Simulation summary

Q: What does r2SCAN+rVV10//rev-vdW-DF2 give for the reaction PO* → O* + P* on Rh(100) (remark: the same calculation in rev-vdW-DF2 missed its lab check)?
A: The ETS − EIS, with the adsorbed reactant as initial state is 1.62 eV.

Q: What does rev-vdW-DF2 give for Mo(C6H6)* → Mo* + C6H6* on Mo(321) with 16.2 preadsorbed O atoms per nm² (supercell area of 1.11 nm²) (remark: this method missed its lab check on clean surfaces' barriers; an adsorbed state may be short-lived; the surface itself rearranges; the layer rearranges into a higher form than its reference, and a lower one may exist; a lower path may have been missed; only an estimate, as no saddle converged; the top lies below the separated reactants or products)?
A: The ETS − EIS, with the adsorbed reactant as initial state is 1.80 eV.

Q: What does rev-vdW-DF2 give for the reaction Ir(MeCp)(chd)* → Ir(cyclo[C(CH2)CHCHCHCH])(chd)* + H* on Ir(211) (chd: 1,3-cyclohexadiene) (remark: this method missed its lab check; an adsorbate's ring lies on the surface, and has nearly left its metal)?
A: The ETS − EIS, with the adsorbed reactant as initial state is 1.42 eV.

Q: What does r2SCAN+rVV10//rev-vdW-DF2 give for the dissociation of adsorbed HCOOH into adsorbed CHOH and O on Cl-precovered Ru(0001) (5.9 Cl atoms per nm²) (supercell area of 1.02 nm²) (remark: the same calculation in rev-vdW-DF2 missed its lab check on clean surfaces' barriers)?
A: The ETS − EIS, with the adsorbed reactant as initial state is 1.04 eV and the TS energy shift, covered minus clean surface, gas-referenced is 0.48 eV.